{"formula": "the reaction AlH(CH3)2* → AlH(CH3)* + CH3* on Al/Sc-terminated Al3Sc(111) precovered with 2.5 Me-amd per nm²", "case": "2.03 nm² cell, Me-amd: N,N'-dimethylacetamidinate", "xc": "rev-vdW-DF2", "remark": "this method puts whole depositions too far uphill", "reaction energy E_rxn, non-interacting separate adsorbates [eV]": 0.13}
{"formula": "beta-Ga2O3", "sg": "C2/m", "case": "Zr on Ga's site next to interstitial O, in its lowest form at each charge", "xc": "DD-r²SCAN", "remark": "not checked against measurements", "lowest principal value of the elastic dipole tensor for q = +1, EF = E_VBM (positive = expansive) [eV]": 15.4, "intermediate principal value of the elastic dipole tensor (positive = expansive) for charge state +1, Fermi level at the VBM [eV]": 19.6, "highest principal component of the elastic dipole tensor, P_max (charge state +1, Fermi level at the valence band maximum, positive for expansion of the host) [eV]": 22.8}
{"formula": "CoSi2 deposited by thermal ALD on Co/Si-terminated CoSi2(110), Co(iPr-amd)2 then SiH3N(CH3)2", "case": "doses: 10 Pa for 2 s then 100 Pa for 10 s, with 5 s purges, iPr-amd: N,N'-diisopropylacetamidinate", "xc": "a mean-field microkinetic model on rev-vdW-DF2 (worse than guessing on published processes)", "remark": "this model missed its lab check; the precursor already loosens a ligand as it lands; the model has no sink for the precursor's carbon, so any that stays limits growth; no growth of CoSi2, with solid C favoured; that may be false, as this functional puts deposition too far uphill; not yet steady", "net Co growth per cycle at 400 °C [atoms/nm²]": 0.00, "net Si growth per cycle at 400 °C [atoms/nm²]": 0.00}
{"formula": "amorphous HfO2 with 6.7 F atoms/nm²", "case": "Hf atom (bonded to 3 N and 5 C, and to F of the surface) of intact adsorbed HfCp(NMe2)3, adsorbate coverage of 0.84 per nm²", "xc": "PBEsol ΔSCF on r²SCAN+rVV10 geometries", "remark": "not checked against measurements; one small patch, and a learned potential made the glass; the surface is metastable, as it has a lower form; less sure for a transition metal in a compound", "Hf 4f7/2 core-level shift relative to Hf bonded to 3 N and 5 C in gas-phase HfCp(NMe2)3 [eV]": 1.55}
{"formula": "diamond cubic Si", "sg": "Fd-3m, no. 227", "case": "pair made of a Li interstitial and Au at a substitutional site, charge 0, spin 1, about C3v symmetry, nucleus: Si with 4 Si at 2.36 Å, 5.95 Å from the atom with the most spin, mean of 6 alike", "xc": "HSE06", "remark": "the ground state is unsure; the isotropic part lacks core polarization", "²⁹Si principal hyperfine coupling constant (smallest in magnitude) [MHz]": -8.60, "intermediate-magnitude principal value of the ²⁹Si hyperfine tensor [MHz]": -8.87, "largest-magnitude principal component of A(²⁹Si) [MHz]": -15.4}
{"formula": "P42/nmc tetragonal HfO2, Be on 3.12% of cation sites, compensating O vacancies on 1.56% of O sites", "case": "Hf31BeO63 SQS supercell, one configuration, matched to the polar phase's (111) plane at -2% biaxial strain, own lowest-energy orientation", "xc": "LDA", "remark": "the same calculation in r2SCAN+rVV10 missed its lab check; the tetragonal cell is distorted, and is tetragonal only on average", "relative energy with respect to the ferroelectric Pca2_1 film [meV per formula unit]": -12.9}
{"formula": "wurtzite GaN", "sg": "P63mc", "case": "B on Ga's site next to Li on Ga's site, charge -1, spin 1/2, about C1 symmetry, nucleus: Ga with 4 N at 1.92 to 2.02 Å, 2.02 Å from the atom with the most spin", "xc": "HSE06", "remark": "the isotropic part lacks core polarization", "⁶⁹Ga isotropic hyperfine coupling [MHz]": -87.8, "Ga-69 dipolar hyperfine constant A_dip (A∥ = A_iso + 2A_dip) [MHz]": -2.61}
{"formula": "interstitial oxygen near the interface between amorphous HfO2 and the underlying amorphous InGaZnO4", "case": "6.1 Å into the amorphous InGaZnO4 from interface 1, bonded to 1 In + 1 O + 1 Zn at charge 0, bonded to 3 Ga + 1 In at charge -2", "xc": "HSE06", "remark": "one site in one model; one charge is only metastable; the glass itself may hold the carrier; this method missed its lab check", "trap energy ET − EV for the 0/-1 transition, with respect to the a-InGaZnO4 valence band [eV]": 2.68, "(0/-1) charge transition level below the CBM of amorphous InGaZnO4 [eV]": -0.06, "trap energy ET − EV for the 0/-1 transition, with respect to the a-HfO2 valence band [eV]": 2.45, "(0/-1) charge transition level below the CBM of amorphous HfO2 [eV]": 3.11}
{"formula": "Br-substituted CdTe (F-43m, 6.25% Br occupancy on the Te site, 9.0×10²⁰ cm⁻³)", "case": "neutral dopants in a periodic supercell, lattice constants fixed at the undoped r2SCAN+rVV10 values, without SOC", "xc": "LAK on r²SCAN geometries", "remark": "not checked against measurements", "impurity scattering potential for electrons (rms matrix element times cell volume) at q = 0.96 Å⁻¹ and 1.06 eV from the conduction band edge [eV Å³]": 84}
{"formula": "the reaction Zn(C2H5)(acac)* → Zn(C2H5)* + acac* on Pt(111)", "case": "acac: acetylacetonate", "xc": "rev-vdW-DF2", "remark": "this method puts whole depositions too far uphill; a bond is so stretched that an adsorbate may be little more than its pieces; a pose with a barely broken bond is lower", "reaction energy E_rxn, non-interacting separate adsorbates [eV]": 0.48}
{"formula": "Si–Si bond oxidation in Si(SiH3)(OH)2-SiH3 (Si cluster model) by aqueous HO2⁻", "case": "stepwise oxidation mechanism, +1 explicit H2O, 1 M etchant", "xc": "ωB97M-V/SMD//B3LYP-D4", "remark": "this method missed its lab check; rough, as its top isn't a saddle; with so few waters the barrier may be far off", "ΔG‡ at 25 °C (maximum rise in G from the reactants or any prior minimum) [kJ mol⁻¹]": 22.6, "log10 k (Eyring, per bond, k in s⁻¹, 25 °C, 1 M etchant)": 8.8}
{"formula": "He/1H-MoSe2 (one He atom, pristine free-standing monolayer)", "xc": "HSE06-D3(BJ) on r²SCAN+rVV10 geometries", "remark": "r2SCAN+rVV10 missed its lab check on the few such cases measured", "energy of physisorption (negative if energetically favourable) [eV]": -0.026, "energy of the local minimum inside the opening referenced to the gas-phase species [eV]": 4.14}